Computed values

| Formula | Symmetry | Theory | Bulk modulus B_0 [GPa] |
|---|---|---|---|
| Zr6AgIn5 | Cmmm | r²SCAN | 102 |
| TaMoIrPt | Pmmm, #47 | r²SCAN | 300 |
| PtTiF₆ | C2/m, #12 | r2SCAN+rVV10 | 38 |
| SrAuZn2Si | I4mm | r²SCAN | 78 |
| ZrTiMn₂ | P4/mmm, #123 | r²SCAN | 78 |
| TaMnNiPt | Pmmm | r²SCAN | 213 |
| Ti3Ni3PdAs4 | Pm | r²SCAN | 148 |
| TlPuH₂Br₈ | P-1, #2 | r2SCAN+rVV10 | 11 |
| La₃RhAg₂In₃ | P-62m, #189 | r²SCAN | 67 |
| Ca₂Al₂Ge₃ | C2/m, #12 | r²SCAN | 56 |
| BiSiTe₃ | R-3, #148 | r2SCAN+rVV10 | 24 |
| La₂Pt₄Zn₃Al | P-4m2, #115 | r²SCAN | 122 |
| Mg₆GaO₈ | Fm-3m, #225 | r²SCAN | 148 |
| NbV₅Ir₂ | P-4m2, #115 | r²SCAN | 250 |
| Sr₂Cr₂O₇ | C2/m, #12 | r2SCAN+U | 66 |
| Sr2CuAgAs2 | P-6m2 | r²SCAN | 59 |